formula & case & method & remark & result \\
\hline
pristine Ru(10-10) after an uptake of 1.1 O atoms nm⁻² & recoil ejection of O from the surface, topmost O, bonded to 3 Ru atoms of the slab, initial velocity along the outward normal, 0.92 nm² supercell, T = 0 K & r2SCAN+rVV10 on r2SCAN geometries & the same calculation in r2SCAN missed its lab check on differences between elements' cohesive energies; r2SCAN probably overstates the slab's magnetism & neutral O removal energy at frozen geometry 5.80 eV \\
interfacial diffusion of Ta at the Ru(0001)/TiN(111) coincidence interface with N-terminated TiN & surface cell ratio 16:13, misorientation 13.9°, ε1 = 0.3% and ε2 = 0.3% in TiN & r2SCAN meta-GGA & this method missed its lab check; an idealized interface & migration energy of the Ta–vacancy pair on Ru sites along [2-1-10] 2.66 eV; migration energy of the Ta–vacancy pair on Ru sites along [01-10] 2.66 eV \\
monoclinic Hf0.5Zr0.5O2, space group P21/c, doped with gallium (12.5% of cation sites) and containing 3.12% compensating oxygen vacancies & epitaxially strained to the (001) plane of the polar phase at -2% biaxial strain, in its own lowest-energy orientation, single Hf14Zr14Ga4O62 SQS & HSE06 on r2SCAN+rVV10 geometries & not checked against measurements & ΔE_HOMO relative to the polar Pca2_1 film, aligned at the anions -0.08 eV; conduction-band offset relative to the polar Pca21 film (anion-aligned) -0.10 eV \\
Si4O5N2/Si(001) stack & N atom (bonded to 3 Si at 1.74 to 1.85 Å; 3.0 Å from the defect's centre; 2.0 Å into the amorphous Si4O5N2 from the interface) at an N vacancy (charge +1; 1.6 Å into the amorphous Si4O5N2 from the interface) in a stack & r2SCAN ΔSCF on HSE06 geometries & atoms' shifts narrowly missed their lab check; one small model of the interface & ΔEB(N 1s) relative to the same atom in the defect-free system 0.21 eV \\